Calculated properties

formula; case; theory; remark; ¹⁷O quadrupole coupling constant (C_Q) [MHz]
amorphous In-Zn oxide (In:Zn = 5:1); "O atom (bonded to 5 In; to 4 In without the defect; 3.92 Å from the defect) at interstitial H (charge -1; as a hydroxyl; nearest metals In at 2.6 Å, In at 2.6 Å, In at 2.7 Å, Zn at 2.9 Å and In at 2.9 Å)"; LAK on r²SCAN geometries; "such values missed their lab check; a learned potential made the glass; it may ionize in a larger cell; metals trap two of the electrons, and in HSE06 such forms are almost never as stable as charge +1; includes a lasting rearrangement of the glass"; 2.21